Simulation summary

compound	case	method	remark	E$_a$(vacancy hop) − E$_a$(Ni self-hop), from barrier difference minus vacancy binding [eV]
Ti substituted at the Ni position in non-crystalline Ni$_{50}$Ta$_{50}$	mean over sites	PBEsol on r²SCAN geometries	the same calculation in r2SCAN missed its lab check; a learned potential made the glass; some hops end in hardly any well; only 1 site gave a value; sites were chosen for an easy hop of the host's atom	0.57